Calculated properties

HSE06 run on wurtz-kesterite Ag2ZnSiS4 finished: theoretical smallest valence-to-conduction band separation at the same k-point = 3.07 eV; vs lab value: band gap = 3.28 eV (monoclinic, direct)
HSE06 run on NaCl-type BaSe finished: theoretical smallest valence-to-conduction band separation at the same k-point = 3.04 eV; vs lab value: smallest direct gap = 3.66 eV (NaCl structure, 2 K, at X)
HSE06 run on Ba3OTe2 (space group P4/nmm, no. 129) finished: theoretical smallest valence-to-conduction band separation at the same k-point = 2.50 eV
r²SCANh run on Na2Sb4O7 (space group C2/c) finished: theoretical smallest valence-to-conduction band separation at the same k-point = 4.24 eV, crystallographic density Dx = 4.53 g/cm³, energy above the lowest-energy combination of other phases = -6 meV atom⁻¹; vs lab value: density = 4.58 g/cm³
HSE06 run on Cu2ZnSiSe4 (space group I-42m, no. 121) finished: theoretical smallest valence-to-conduction band separation at the same k-point = 1.61 eV; vs lab value: Cu2ZnSiSe4 (wurtz-stannite, Pmn21): smallest direct gap = 2.35 eV (300 K)
r²SCAN+U run on MgCrP2O7 (space group C2, no. 5) finished: theoretical smallest valence-to-conduction band separation at the same k-point = 2.27 eV
HSE06 run on K3DyV2O8 (space group P-3m1, no. 164) (remark: 4f levels left out) finished: theoretical smallest valence-to-conduction band separation at the same k-point = 5.10 eV
HSE06 run on Cd3BeTe4 (space group I-42m, no. 121) finished: theoretical smallest valence-to-conduction band separation at the same k-point = 2.07 eV
HSE06 run on Ba2HfTiO6 (space group Fm-3m) finished: theoretical smallest valence-to-conduction band separation at the same k-point = 4.03 eV, theoretical electronic band gap Eg with SOC included = 4.00 eV, crystallographic density Dx = 7.34 g/cm³, energy above the lowest-energy combination of other phases = 5 meV atom⁻¹; vs lab value: BaHf0.5Ti0.5O3 (alloy, amorphous): optical gap = 4.6 eV (film, spectroscopic ellipsometry)
HSE06 run on PbTi3O7 (space group P2_1/m, no. 11) finished: theoretical smallest valence-to-conduction band separation at the same k-point = 3.79 eV, crystallographic density Dx = 5.77 g/cm³, energy above the lowest-energy combination of other phases = -3 meV atom⁻¹; vs lab value: density = 5790 kg/m³ (monoclinic)
HSE06 run on K2SrCdSb2 (space group Pmc2_1, no. 26) finished: theoretical smallest valence-to-conduction band separation at the same k-point = 0.86 eV
HSE06+D3 run on CuIn3Se5 (space group P1, no. 1) finished: theoretical smallest valence-to-conduction band separation at the same k-point = 1.27 eV, theoretical electronic band gap Eg with SOC included = 1.19 eV, crystallographic density Dx = 5.75 g/cm³, energy above the lowest-energy combination of other phases = 8 meV atom⁻¹; vs lab value: CuIn3Se5 (phase not stated): band gap = 1.21 eV (ordered vacancy compound, depends on preparation)
HSE06 run on Cs2S2O6 (space group P6_3mc, no. 186) finished: theoretical smallest valence-to-conduction band separation at the same k-point = 6.95 eV, theoretical electronic band gap Eg with SOC included = 6.95 eV
HSE06 run on double perovskite Ca2MgIrO6 finished: theoretical smallest valence-to-conduction band separation at the same k-point = 1.84 eV, theoretical electronic band gap Eg with SOC included = 1.56 eV
HSE06 run on CsNdZnTe3 (space group Cmcm) (remark: 4f levels left out) finished: theoretical smallest valence-to-conduction band separation at the same k-point = 2.06 eV
HSE06 run on Rb3BiO3 (space group P213) finished: theoretical smallest valence-to-conduction band separation at the same k-point = 4.25 eV, theoretical electronic band gap Eg with SOC included = 4.17 eV, crystallographic density Dx = 4.87 g/cm³, energy above the lowest-energy combination of other phases = -101 meV atom⁻¹